Simulation summary

ZrV₂H₄ (No. 88) by PBE+D2 -> density of states within about 0.4 eV of the Fermi level 0.511 states/eV per atom
Hf₃Nb₂Cr₃N₈ (No. 6) by DFT (PBEsol) -> density of states within about 0.4 eV of the Fermi level 0.324 states/eV per atom, spin polarisation near the Fermi level -10.91 %, largest spin moment on one atom 2.005 μB
V₂NbMoO₈ (No. 65), biaxially strained by +2% in the (100) plane by DFT (PBE) -> density of states within about 0.4 eV of the Fermi level 0.525 states/eV per atom, spin polarisation near the Fermi level 69.30 %, largest spin moment on one atom 1.525 μB, energy relative to the unstrained cell 11.11 meV/atom, mean in-plane stress, positive in tension 8.031 GPa
ordered PdTe₀.₅Se₁.₅ (No. 4), biaxially strained by -1.5% in the (010) plane by DFT (PBEsol) -> density of states within about 0.4 eV of the Fermi level 0.555 states/eV per atom, energy relative to the unstrained cell 2.966 meV/atom, mean in-plane stress, positive in tension -1.581 GPa
Al₄Cr₃C₆ (No. 166), using the Al₄Ta₃C₆ cell parameters by DFT (PBE) -> density of states within about 0.4 eV of the Fermi level 0.386 states/eV per atom, spin polarisation near the Fermi level 45.62 %, largest spin moment on one atom 2.215 μB
Mn₂IrNi (No. 12) by DFT (PBE) -> density of states within about 0.4 eV of the Fermi level 1.117 states/eV per atom, largest spin moment on one atom 2.306 μB
MnFe₃ (No. 12), under uniaxial strain of +3% in the [001] direction by RPBE -> density of states within about 0.4 eV of the Fermi level 1.122 states/eV per atom, largest spin moment on one atom 2.140 μB
RuCoIrPtSi₈ (No. 25), biaxially strained by +1.2% in the (001) plane by r2SCAN meta-GGA -> density of states within about 0.4 eV of the Fermi level 0.278 states/eV per atom, energy relative to the unstrained cell 3.304 meV/atom, mean in-plane stress, positive in tension 3.228 GPa
Zr₂CN (No. 166) by DFT-LDA -> density of states within about 0.4 eV of the Fermi level 0.256 states/eV per atom
SnSi3 (P3m1), +3% shear strain between [11-20] and [0001] by optB88-vdW -> density of states within about 0.4 eV of the Fermi level 0.161 states/eV per atom
PdCo (No. 166) by r2SCAN meta-GGA (remark: not the ground state) -> density of states within about 0.4 eV of the Fermi level 1.207 states/eV per atom, largest spin moment on one atom 2.175 μB [expt.: PdCo (phase not stated): ordered moment 2 μB (for Co, neutron diffraction)]
HfV₄C₃ (No. 194) by DFT-LDA -> density of states within about 0.4 eV of the Fermi level 0.719 states/eV per atom
V₂PBr (No. 38), P = 10 GPa by r2SCAN meta-GGA -> density of states within about 0.4 eV of the Fermi level 0.549 states/eV per atom, largest spin moment on one atom 1.637 μB
PtTi (No. 123) by DFT (PBE) -> density of states within about 0.4 eV of the Fermi level 1.161 states/eV per atom
NbW2MoS8 (Pmm2), -2% biaxial strain in the (010) plane by r²SCAN+rVV10 (remark: doubtful) -> density of states within about 0.4 eV of the Fermi level 0.224 states/eV per atom
Co10B4CTe (I422) by DFT (PBE) -> density of states within about 0.4 eV of the Fermi level 0.955 states/eV per atom, spin polarisation near the Fermi level -22.55 %, largest spin moment on one atom 0.435 μB